Formula; Symmetry; Method; Shear modulus (Hill average) [GPa]; Young's modulus (Hill average) [GPa]; Elastic constant C11 [GPa]; Elastic constant C12 [GPa]; Elastic constant C13 [GPa]; Elastic constant C33 [GPa]
Ca2LaY; P4mm, #99; PET-OMat-S (machine-learned potential); 10.68; 27.56; 42.57; 8.00; 17.86; 25.81